Simulation summary

## the reaction Mo((CH3)3CN)2(N(CH3)2)2* + O* → Mo(CH3C(CH2)(CH3)N)((CH3)3CN)(N(CH3)2)2* + OH* on Mo(321)
harmonic transition-state theory on r2SCAN+rVV10//rev-vdW-DF2 results
remark: the same calculation in rev-vdW-DF2 missed its lab check on barriers
log10 of the forward rate constant in s⁻¹ (200 °C, per site at unit coverages): -6.8
log10 of the forward rate constant in s⁻¹ (300 °C, per site at unit coverages): -3.7
log10 of the forward rate constant in s⁻¹ (400 °C, per site at unit coverages): -1.5
log10 of the backward rate constant in s⁻¹ (300 °C, per site at unit coverages): -7.5

## TaNBr₄_ad + H_ad → TaNBr₃_ad + HBr_ad on TaN(101̄1) (ε phase, N-terminated)
harmonic transition-state theory on RPBE//rev-vdW-DF2 results
remark: close to its periodic image, so may depend on the cell's size; the barrier may be far too high, as the path may not begin at the reactant's lowest pose; only an estimate, as no saddle converged
log10 of the forward rate constant in s⁻¹ (200 °C, per site at unit coverages): -22.6
log10 of the forward rate constant in s⁻¹ (300 °C, per site at unit coverages): -16.4
log10 of the forward rate constant in s⁻¹ (400 °C, per site at unit coverages): -12.1
log10 of the backward rate constant in s⁻¹ (300 °C, per site at unit coverages): -6.8

## splitting of adsorbed CO into adsorbed carbon and oxygen atoms on the iridium (111) surface already carrying 3.9 carbon atoms per square nanometer, slab area 1.03 × 10⁻¹⁴ cm² per cell
harmonic transition-state theory on RPBE//rev-vdW-DF2 results
remark: the barrier may be too high, as the path starts above the reactants' lowest state; the search may have missed a lower arrangement of the layer
log10 of the forward rate constant in s⁻¹ (200 °C): -31.7
log10 of the forward rate constant in s⁻¹ (300 °C): -24.0
log10 of the forward rate constant in s⁻¹ (400 °C): -18.7
log10 of the backward rate constant in s⁻¹ (300 °C, per site at unit coverages): 0.1
log10 of the reaction probability per collision from the gas (300 °C, if the layer doesn't block it): -26.6

## surface step Nb(CH₃)₃Cl₂* + SiCl₃* → Nb(CH₃)₃Cl* + SiCl₄* on the silicon-terminated (101̄2) face of NbSi₂
harmonic transition-state theory on rev-vdW-DF2 results
remark: this method missed its lab check on barriers; the surface itself rearranges; only an estimate, as no saddle converged
log10 of the forward rate constant in s⁻¹ (200 °C, per site at unit coverages): -2.4
log10 of the forward rate constant in s⁻¹ (300 °C, per site at unit coverages): 0.4
log10 of the forward rate constant in s⁻¹ (400 °C, per site at unit coverages): 2.4
log10 of the backward rate constant in s⁻¹ (300 °C, per site at unit coverages): 3.9

## breakdown of CNH₂ already adsorbed on copper (111) into NH₂* and adsorbed C
harmonic transition-state theory on optB88-vdW//rev-vdW-DF2 results
remark: the same calculation in rev-vdW-DF2 missed its lab check on barriers
log10 of the forward rate constant in s⁻¹ (200 °C): -12.3
log10 of the forward rate constant in s⁻¹ (300 °C): -8.0
log10 of the forward rate constant in s⁻¹ (400 °C): -4.9
log10 of the backward rate constant in s⁻¹ (300 °C, per site at unit coverages): 6.1

## the reaction HCO* → CH* + O* on Si-terminated CoSi2(111)
harmonic transition-state theory on RPBE//rev-vdW-DF2 results
log10 of the forward rate constant in s⁻¹ (200 °C): 1.7
log10 of the forward rate constant in s⁻¹ (300 °C): 3.7
log10 of the forward rate constant in s⁻¹ (400 °C): 5.0
log10 of the backward rate constant in s⁻¹ (300 °C, per site at unit coverages): 8.0

## dissociation step Mo(NH₃)F₃(ad) → MoF₃(ad) + NH₃(ad) on β-Mo₂N(001) with mixed Mo/N termination
harmonic transition-state theory on rev-vdW-DF2 results
remark: this method missed its lab check on barriers
log10 of the forward rate constant in s⁻¹ (200 °C): 2.8
log10 of the forward rate constant in s⁻¹ (300 °C): 4.5
log10 of the forward rate constant in s⁻¹ (400 °C): 5.7

## surface reaction CH₃CH(CH)NC(CH₃)NCH(CH₃)CH₃* + O* ⟶ CH₃CH(CH)NC(CH₃)NCH(CH₂)CH₃* + OH* on the Co(0001) slab
harmonic transition-state theory on r2SCAN+rVV10//rev-vdW-DF2 results
remark: the same calculation in rev-vdW-DF2 missed its lab check on barriers; its magnetic state may differ from rev-vdW-DF2's
log10 of the forward rate constant in s⁻¹ (200 °C, per site at unit coverages): 2.1
log10 of the forward rate constant in s⁻¹ (300 °C, per site at unit coverages): 4.0
log10 of the forward rate constant in s⁻¹ (400 °C, per site at unit coverages): 5.2
log10 of the backward rate constant in s⁻¹ (300 °C, per site at unit coverages): 4.2

## the reaction Al(CH3CH(CH2)CH3)3F* → Al(CH3CH(CH2)CH3)3* + F* on Al/Ir-terminated IrAl(110)
harmonic transition-state theory on r2SCAN+rVV10//rev-vdW-DF2 results
remark: the same calculation in rev-vdW-DF2 missed its lab check on barriers; a bond is so stretched that an adsorbate may be little more than its pieces; the barrier may be far too high, as the path may not begin at the reactant's lowest pose
log10 of the forward rate constant in s⁻¹ (200 °C): 1.4
log10 of the forward rate constant in s⁻¹ (300 °C): 3.4
log10 of the forward rate constant in s⁻¹ (400 °C): 4.8

## surface dissociation step HCN* + * → CN* + H* on Co/Si-terminated CoSi(100)
harmonic transition-state theory on RPBE//rev-vdW-DF2 results
log10 of the forward rate constant in s⁻¹ (200 °C): 7.4
log10 of the forward rate constant in s⁻¹ (300 °C): 8.4
log10 of the forward rate constant in s⁻¹ (400 °C): 9.1
log10 of the backward rate constant in s⁻¹ (300 °C, per site at unit coverages): 8.4
log10 of the reaction probability per collision from the gas (300 °C): -2.7

## reaction TiN* → Ti* + N* on N/Ti-terminated TiN(100)
harmonic transition-state theory on r2SCAN+rVV10//rev-vdW-DF2 results
remark: the same calculation in rev-vdW-DF2 missed its lab check on barriers
log10 of the forward rate constant in s⁻¹ (200 °C): -21.4
log10 of the forward rate constant in s⁻¹ (300 °C): -15.5
log10 of the forward rate constant in s⁻¹ (400 °C): -11.3
log10 of the backward rate constant in s⁻¹ (300 °C, per site at unit coverages): 12.8

## the reaction NH3* → NH2* + H* on W(110)
harmonic transition-state theory on r2SCAN+rVV10//rev-vdW-DF2 results
remark: the same calculation in rev-vdW-DF2 missed its lab check on barriers
log10 of the forward rate constant in s⁻¹ (200 °C): 4.9
log10 of the forward rate constant in s⁻¹ (300 °C): 6.1
log10 of the forward rate constant in s⁻¹ (400 °C): 7.0
log10 of the backward rate constant in s⁻¹ (300 °C, per site at unit coverages): -2.7
log10 of the reaction probability per collision from the gas (300 °C): 0.0

## elementary step CNH₂* + * → CNH* + H* on TaSi₂(101̄2) with Si termination
harmonic transition-state theory on optB88-vdW//rev-vdW-DF2 results
remark: the same calculation in rev-vdW-DF2 missed its lab check on barriers; the surface itself rearranges
log10 of the forward rate constant in s⁻¹ (200 °C): 4.7
log10 of the forward rate constant in s⁻¹ (300 °C): 6.3
log10 of the forward rate constant in s⁻¹ (400 °C): 7.4
log10 of the backward rate constant in s⁻¹ (300 °C, per site at unit coverages): 3.6

## the reaction CuCl* → Cu* + Cl* on Al-terminated θ-CuAl2(001) precovered with 2.7 Al per nm², 1.46 nm² cell
harmonic transition-state theory on optB88-vdW//rev-vdW-DF2 results
remark: the same calculation in rev-vdW-DF2 missed its lab check on clean surfaces' barriers; the surface itself rearranges; an adsorbed state may be short-lived; the saddle has no imaginary mode on a rigid slab
log10 of the forward rate constant in s⁻¹ (200 °C): 12.1
log10 of the forward rate constant in s⁻¹ (300 °C): 12.1
log10 of the forward rate constant in s⁻¹ (400 °C): 12.2

## decomposition of the NH adsorbate to H and N adatoms on silicon-terminated Mo₃Si(110)
harmonic transition-state theory on optB88-vdW//rev-vdW-DF2 results
remark: the same calculation in rev-vdW-DF2 missed its lab check on barriers
log10 of the forward rate constant in s⁻¹ (200 °C): -0.8
log10 of the forward rate constant in s⁻¹ (300 °C): 1.7
log10 of the forward rate constant in s⁻¹ (400 °C): 3.4
log10 of the backward rate constant in s⁻¹ (300 °C, per site at unit coverages): 7.7

## reaction Al(N(CH3)2)2(EtCp)* → Al(N(CH3)2)(EtCp)* + N(CH3)2* on Al/Co-terminated CoAl(110)
harmonic transition-state theory on r2SCAN+rVV10//rev-vdW-DF2 results
remark: the same calculation in rev-vdW-DF2 missed its lab check on barriers; the slab's lower magnetic state isn't used
log10 of the forward rate constant in s⁻¹ (200 °C): 2.2
log10 of the forward rate constant in s⁻¹ (300 °C): 4.0
log10 of the forward rate constant in s⁻¹ (400 °C): 5.2
log10 of the backward rate constant in s⁻¹ (300 °C, per site at unit coverages): 2.4
log10 of the reaction probability per collision from the gas (300 °C): 0.0

## scission of surface-bound Hf(HBr)(NH₂)Br into surface-bound Hf(NH₂)Br and HBr on the Hf/N termination of HfN(100)
harmonic transition-state theory on optB88-vdW//rev-vdW-DF2 results
remark: the same calculation in rev-vdW-DF2 missed its lab check on barriers; the program warned about an electronic state; freeing the products takes more than this barrier; only an estimate, as no saddle converged; a reactant or product has no intact minimum
log10 of the forward rate constant in s⁻¹ (200 °C): 11.4
log10 of the forward rate constant in s⁻¹ (300 °C): 11.6
log10 of the forward rate constant in s⁻¹ (400 °C): 11.8

## surface decomposition of SiHI* to SiH* + I* on the Si termination of TiSi₂(111) in the C54 phase
harmonic transition-state theory on rev-vdW-DF2 results
remark: this method missed its lab check on barriers
log10 of the forward rate constant in s⁻¹ (200 °C): 8.6
log10 of the forward rate constant in s⁻¹ (300 °C): 9.3
log10 of the forward rate constant in s⁻¹ (400 °C): 9.8
log10 of the backward rate constant in s⁻¹ (300 °C, per site at unit coverages): 8.3

## SiHCl* → SiCl* + H* on the Mo/Si-terminated (110) surface of tetragonal MoSi₂
harmonic transition-state theory on rev-vdW-DF2 results
remark: this method missed its lab check on barriers; the path may rise further; the barrier may be far too high, as the path may not begin at the reactant's lowest pose; only an estimate, as no saddle converged
log10 of the forward rate constant in s⁻¹ (200 °C): 7.9
log10 of the forward rate constant in s⁻¹ (300 °C): 8.9
log10 of the forward rate constant in s⁻¹ (400 °C): 9.5
log10 of the backward rate constant in s⁻¹ (300 °C, per site at unit coverages): 8.4

## AlBrCl(ads) → AlBr(ads) + Cl(ads) on Al-terminated γ-TiAl(110)
harmonic transition-state theory on RPBE//rev-vdW-DF2 results
log10 of the forward rate constant in s⁻¹ (200 °C): 9.2
log10 of the forward rate constant in s⁻¹ (300 °C): 9.8
log10 of the forward rate constant in s⁻¹ (400 °C): 10.2
log10 of the backward rate constant in s⁻¹ (300 °C, per site at unit coverages): 11.6

## reaction Ta((CH3)3CN)(N(CH3)2)* → Ta((CH3)3CN)* + N(CH3)2* on Al-terminated Al3Ta(110)
harmonic transition-state theory on rev-vdW-DF2 results
remark: this method missed its lab check on barriers; an earlier saddle may be higher
log10 of the forward rate constant in s⁻¹ (200 °C): 1.3
log10 of the forward rate constant in s⁻¹ (300 °C): 3.3
log10 of the forward rate constant in s⁻¹ (400 °C): 4.7
log10 of the backward rate constant in s⁻¹ (300 °C, per site at unit coverages): 9.3

## the reaction cyclo[CH2CH2CH2CH2CH]* → cyclo[CH2CH2CH2CHCH]* + H* on Si-terminated ZrSi2(021) (axes c < a < b)
harmonic transition-state theory on optB88-vdW//rev-vdW-DF2 results
remark: the same calculation in rev-vdW-DF2 missed its lab check on barriers
log10 of the forward rate constant in s⁻¹ (200 °C): -1.3
log10 of the forward rate constant in s⁻¹ (300 °C): 1.1
log10 of the forward rate constant in s⁻¹ (400 °C): 2.8
log10 of the backward rate constant in s⁻¹ (300 °C, per site at unit coverages): 2.1

## reaction Ni(acac)2* → Ni(CH3C(O)CC(CH3)O)(acac)* + H* on Al/Ni-terminated NiAl(110) precovered with 1.2 acac per nm², 1.64 nm² cell, acac: acetylacetonate
harmonic transition-state theory on r2SCAN+rVV10//rev-vdW-DF2 results
remark: the same calculation in rev-vdW-DF2 missed its lab check on clean surfaces' barriers; may be too fast, as any rise to the separated fragments isn't counted
log10 of the forward rate constant in s⁻¹ (200 °C): -8.8
log10 of the forward rate constant in s⁻¹ (300 °C): -5.4
log10 of the forward rate constant in s⁻¹ (400 °C): -3.0

## reaction cyclo[C(CCH2)CHCHCHCH]* → cyclo[C(C)CHCHCHCH]* + CH2* on Ni-terminated δ-Ni2Si(100) (axes b < a < c)
harmonic transition-state theory on optB88-vdW//rev-vdW-DF2 results
remark: the same calculation in rev-vdW-DF2 missed its lab check on barriers
log10 of the forward rate constant in s⁻¹ (200 °C): -1.1
log10 of the forward rate constant in s⁻¹ (300 °C): 1.3
log10 of the forward rate constant in s⁻¹ (400 °C): 3.0
log10 of the backward rate constant in s⁻¹ (300 °C, per site at unit coverages): 8.1
log10 of the reaction probability per collision from the gas (300 °C): 0.0

## Ni/Si-terminated NiSi(111): SiH₂OC(CH₃)(CHC(CH₃)(O))* -> acac* + SiH₂*, acac: acetylacetonate
harmonic transition-state theory on r2SCAN+rVV10//rev-vdW-DF2 results
remark: the same calculation in rev-vdW-DF2 missed its lab check on barriers; a lower path, on which other bonds change too, may exist
log10 of the forward rate constant in s⁻¹ (200 °C): 2.2
log10 of the forward rate constant in s⁻¹ (300 °C): 4.3
log10 of the forward rate constant in s⁻¹ (400 °C): 5.8
log10 of the backward rate constant in s⁻¹ (300 °C, per site at unit coverages): 2.7

## reaction cyclo[CH2CH2CH2CH2CH]* → cyclo[CH2CH2CH2CHCH]* + H* on Si-terminated TiSi(210) (axes b < c < a)
harmonic transition-state theory on rev-vdW-DF2 results
remark: this method missed its lab check on barriers
log10 of the forward rate constant in s⁻¹ (200 °C): 8.8
log10 of the forward rate constant in s⁻¹ (300 °C): 9.5
log10 of the forward rate constant in s⁻¹ (400 °C): 10.0
log10 of the backward rate constant in s⁻¹ (300 °C, per site at unit coverages): 9.5

## reaction Rh(hfac)(CO)* → Rh(hfac)* + CO* on Rh(211), hfac: hexafluoroacetylacetonate
harmonic transition-state theory on rev-vdW-DF2 results
remark: this method missed its lab check on barriers
log10 of the forward rate constant in s⁻¹ (200 °C): 11.4
log10 of the forward rate constant in s⁻¹ (300 °C): 11.7
log10 of the forward rate constant in s⁻¹ (400 °C): 11.9
log10 of the backward rate constant in s⁻¹ (300 °C, per site at unit coverages): 10.9

## surface reaction SiH₂Cl* → SiH₂* + Cl* on the Si-terminated PtSi(011) surface (axes b < a < c)
harmonic transition-state theory on RPBE//rev-vdW-DF2 results
remark: no saddle, as the path falls straight to the products
log10 of the forward rate constant in s⁻¹ (200 °C): 5.1
log10 of the forward rate constant in s⁻¹ (300 °C): 6.3
log10 of the forward rate constant in s⁻¹ (400 °C): 7.1
log10 of the backward rate constant in s⁻¹ (300 °C, per site at unit coverages): 5.5

## CH₃NH dissociation into CH₃ and NH on the Si-terminated (011) surface of MnP-type RhSi (lattice axes b < a < c)
harmonic transition-state theory on RPBE//rev-vdW-DF2 results
log10 of the forward rate constant in s⁻¹ (200 °C): -18.5
log10 of the forward rate constant in s⁻¹ (300 °C): -13.2
log10 of the forward rate constant in s⁻¹ (400 °C): -9.4
log10 of the backward rate constant in s⁻¹ (300 °C, per site at unit coverages): -8.4

## the reaction Al(CH3CH(CH2)CH3)(Me-amd)* → Al(Me-amd)* + CH3CH(CH2)CH3* on Al/Rh-terminated RhAl(110), Me-amd: N,N'-dimethylacetamidinate
harmonic transition-state theory on r2SCAN+rVV10//rev-vdW-DF2 results
remark: the same calculation in rev-vdW-DF2 missed its lab check on barriers
log10 of the forward rate constant in s⁻¹ (200 °C): 8.0
log10 of the forward rate constant in s⁻¹ (300 °C): 9.0
log10 of the forward rate constant in s⁻¹ (400 °C): 9.8
log10 of the backward rate constant in s⁻¹ (300 °C, per site at unit coverages): 8.0

## C₂H₅_ads → CH₃CH_ads + H_ads on silicon-terminated tetragonal WSi₂(112)
harmonic transition-state theory on RPBE//rev-vdW-DF2 results
remark: the barrier may be too low, as DFT didn't follow the whole path
log10 of the forward rate constant in s⁻¹ (200 °C): -5.4
log10 of the forward rate constant in s⁻¹ (300 °C): -2.3
log10 of the forward rate constant in s⁻¹ (400 °C): -0.1

## MoCl* + H* → Mo* + HCl* on an Si-terminated Mo₅Si₃(110) slab
harmonic transition-state theory on RPBE//rev-vdW-DF2 results
remark: the saddle is mainly another motion than the bond's breaking
log10 of the forward rate constant in s⁻¹ (200 °C, per site at unit coverages): -11.3
log10 of the forward rate constant in s⁻¹ (300 °C, per site at unit coverages): -6.8
log10 of the forward rate constant in s⁻¹ (400 °C, per site at unit coverages): -3.7
log10 of the backward rate constant in s⁻¹ (300 °C, per site at unit coverages): 12.9